Within MACE-MPA-0 (machine-learned potential), the Co-Pd-Pt compound Co₂PdPt (space group P4/mmm, No. 123) is found to have a volume per atom of 13.5 A^3/atom.

BaYF5 (space group P4/mmm) (-1.5% biaxial strain in the (001) plane) was studied in r2SCAN+D3(BJ), where its strain energy per atom equals 4.189 meV/atom and its avg. in-plane stress (+ = tension) equals -3.286 GPa.

the W-Mo-Ni compound WMo₂Ni (space group I4/mmm, No. 139) was studied in r2SCAN (remark: without LO-TO splitting), where its highest optical phonon frequency at Γ equals 224 cm⁻¹.

niobium sulfide (NbS₂) (space group P4₂/mnm, No. 136) (at 2.5 GPa) was studied in HSE06, where its density of states N(E) averaged over approximately E_F ± 0.2 eV equals 0.375 states/eV per atom.